DFT results

PBEsol run on Sc3AlN4 (space group Cmmm), +2% uniaxial strain along [001] finished: E_strain = 5.028 meV/atom, uniaxial stress σ (positive in tension) = 7.553 GPa
MACE-MPA-0 (machine-learned potential) run on zinc metastannate (space group C2/m), ε = +3% along [001], all other strain components zero finished: E_strain = 5.974 meV/atom, uniaxial stress σ (positive in tension) = 4.915 GPa
MACE-MPA-0 (machine-learned potential) run on Hf3Mo2WC3N3 (space group P31m), +2% biaxial strain in the (0001) plane, other dimensions held finished: E_strain = 14.43 meV/atom, ⟨σ_∥⟩ (tension positive) = 9.746 GPa
PBE run on niobium arsenide (space group I4₁md), (100) plane strained biaxially by +3%, remaining dimensions unchanged finished: E_strain = 32.51 meV/atom, ⟨σ_∥⟩ (tension positive) = 9.171 GPa
SevenNet-0 (machine-learned potential) run on PZT 50/50 (space group Pmm2), under uniaxial strain of +0.75% in the [100] direction finished: E_strain = 0.278 meV/atom, uniaxial stress σ (positive in tension) = 0.828 GPa
PET-OMAD-S (machine-learned potential) run on Ni₃Cu₃Sn₂ (space group P6̄m2), under +1.5% shear between [112̄0] and [11̄00] finished: E_strain = 0.395 meV/atom, τ_shear = 0.653 GPa
GFN1-xTB (tight binding) run on InGa₄AlN₆ (space group P3m1), under uniaxial strain of -2% in the [0001] direction finished: E_strain = 2.803 meV/atom, uniaxial stress σ (positive in tension) = -3.343 GPa
PET-MAD-S 1.6 (machine-learned potential) run on cubic cesium lead tribromide, (001) plane strained biaxially by +1.5%, remaining dimensions unchanged finished: E_strain = 2.990 meV/atom, ⟨σ_∥⟩ (tension positive) = 0.739 GPa